First-principles data

| Formula | Symmetry | Method | P-type doping limit above the valence-band top [eV] | N-type doping limit below the conduction-band bottom [eV] |
|---|---|---|---|---|
| chalcopyrite CuAlS2 | I-42d | the study of doping limits (r2SCAN, against HSE06's band edges) | -0.28 | 1.47 |